Calculated properties

| Formula | Space group | System | Functional | Result | measured |
|---|---|---|---|---|---|
| Mn₃Si | I4̄ | - | r²SCAN | maximum atomic magnetic moment μ_max 3.55 μB; net magnetization 0.00 T; unsigned degree of spin polarisation at E_F 0.00 %; E(lowest non-FM order) − E(FM) -61 meV per magnetic atom | Mn3Si (Heusler type, Fm-3m): ordered moment = 0.2 μB (for Mn, Mn II site, approximate) |
| CeOs4B4 | P42/n | - | HSE | theoretical E_gap 0.00 eV | - |
| Hg₃Te₂Br₂ | I2₁3 | - | r2SCAN+rVV10 | G 6 GPa; elastic modulus (E) 17 GPa | - |
| KAlTe₂ | I4/mcm | gap: HSE06, wavelength: 589, thickness: 500 | r2SCAN with independent particles and HSE06's gap | variation of the optical absorption onset with polarisation 0.17 eV; optical absorption coefficient α at 589 nm 0.00 per μm; photovoltaic efficiency limit for an absorber thickness of 500 nm 2.1 %; ion-clamped dielectric constant within the independent-particle approximation (IPA) 5.43 | - |